Q: What does PBE give for the (100) surface of TiCuAl4 (P4/nmm) (6.0 Å film)?
A: The vacuum work function is 4.28 eV.

Q: What does optB86b-vdW give for a sheet of Nb4S2Te5Se (remark: doubtful)?
A: The vacuum work function is 5.18 eV.

Q: What does LDA give for a Cl-for-S substitution (ClS) in a sheet of MoS<sub>2</sub> (dopant: Cl, 12.5%) (remark: doubtful)?
A: The vacuum work function is 4.34 eV.

Task: estimate the PBE result for a nanosheet of Ti<sub>2</sub>PbBiO<sub>6</sub> (R3) (layer count 1) (remark: doubtful).
Answer: vacuum work function 2.04 eV